Calculated properties

| formula | space group | system | functional | magnetic ions' share of the states at the poorer edge of the gap by DMFT, taken as 0 if there is no gap or a wide band sets it [%] |
|---|---|---|---|---|
| Mn<sub>2</sub>FeCoNi<sub>2</sub> | #99 | double counting: fixed, kelvin: 600 | r2SCAN+DMFT at 600 K with a fixed double counting | 0.00 |